{"formula": "atomic H adsorbed on hydroxylated monoclinic HfO2(-111), with 2.3 terminal OH and 2.3 bridging OH per nm²", "case": "areal density of adsorbates: 0.76 nm⁻²", "xc": "r2SCAN+rVV10", "remark": "a bond of the surface opens", "shortest bond from adsorbate H to surface O [Å]": 0.96}
{"formula": "atomic H adsorbed on amorphous Al2O3 with 7.2 OH per nm²", "case": "coverage 0.90 per nm²", "xc": "r2SCAN+rVV10", "remark": "a self-trapped state could be lower; one small patch, and a learned potential made the glass; the surface is metastable, as it has a lower form; a bond of the surface opens", "shortest bond from adsorbate H to surface O [Å]": 0.98}
{"formula": "H adatom on amorphous InGaZnO4 with 6.9 OH/nm²", "case": "areal density of adsorbates: 0.86 nm⁻²", "xc": "r2SCAN+rVV10", "remark": "a self-trapped state could be lower; the gap nearly closes, so it's sensitive to the cell and method; one small patch, and a learned potential made the glass; the surface is metastable, as it has a lower form; a bond of the surface opens", "shortest bond from adsorbate H to surface O [Å]": 0.96}
{"formula": "atomic H adsorbed on hydroxylated MgO(111), with 13.1 bridging OH per nm²", "case": "areal density of adsorbates: 1.09 nm⁻²", "xc": "r2SCAN+rVV10", "remark": "the program warned about an electronic state; a self-trapped state could be lower; the gap nearly closes, so it's sensitive to the cell and method", "shortest bond from adsorbate H to surface O [Å]": 0.99}